First-principles data

When a surface Ta atom (bonded to 3 N, and to Ru of the adsorbate; level with the adsorbate-free surface's top heavy atom; one of 3 alike) beside reacted RuO4 (split into Ru (on Ta) and 4 × O (on Ta)) on bare θ-TaN(0001), ending in Ta (coverage 1.12 per nm²) is calculated with RPBE ΔSCF on r2SCAN+rVV10 geometries (remark: its lab check passed, but had no case like this; the surface is metastable, as it has a lower form; other products may be lower), the binding energy offset of the tantalum 4f7/2 photoemission peak from the substrate's own peak is -0.59 eV.